Simulation summary

CdSnBr6 (space group R-3, rhombohedral); PBEsol; onset of strong absorption (10 per μm) 1.835 eV; reflectance at 589 nm 23.43 %; refractive index at 589 nm 2.594; extinction coefficient at 589 nm 0.797; refractive index at 193 nm 1.871; extinction coefficient at 193 nm 1.326
L12 VPd3; WC; net moment 0.32 μB/atom
CaTiN2 (space group I-42d, tetragonal); RPA@r²SCAN (remark: doubtful: it includes the strain energy of another functional's geometry); energy of formation -1.34 eV/atom
Co3Ni (space group Pmmn); PBEsol; energy of formation -0.02 eV/atom
Ti2CoN2 (space group I4/mmm, tetragonal), on the lattice of Hf2CoN2; r2SCAN; density of states within about 0.2 eV of the Fermi level 0.394 states/eV per atom; spin polarisation near the Fermi level 16.01 %
Ba6As3P (space group Cm, monoclinic); HSE06; calculated smallest direct gap 0.937 eV; hole mass (harmonic mean over directions) 0.363 m_e
Mg2FeCu3 (space group R-3m); TASK (remark: not the ground state); net moment 0.48 μB/atom
In2GeS4 (space group I-4m2, tetragonal), at 8 GPa; r2SCAN; volume 19.5 Å³/atom
HfPt3Zn2 (space group P4/mmm, tetragonal); r²SCAN-L (remark: doubtful: it relaxed to a cell whose proportions differ from the given one's by over 8%); density of states within about 0.2 eV of the Fermi level 0.494 states/eV per atom
Gd3In5O12 (space group Ia-3d, cubic); r2SCAN; energy of formation -2.47 eV/atom
RuNi2Ga (space group P4/mmm, tetragonal); PBEsol; energy of formation -0.13 eV/atom
NaCd2InS4 (space group Cm); r2SCAN; mean electron mass 0.21 m_e